HfFeBC (space group P4/nmm), (001) in-plane biaxial strain of +4.5% | PBEsol (remark: not the ground state) | lattice constant a 3.437 Å | lattice constant c 7.421 Å | density 9.741 g/cm³ | mean distance to the nearest neighbour 1.829 Å | shortest distance from Hf to its first shell of neighbours 2.149 Å | longest distance from Hf to its first shell of neighbours 2.438 Å
InCr4NiSe8 (space group F-43m), under uniaxial strain of +2.25% in the [001] direction | r2SCAN | net moment 0.9 μB/atom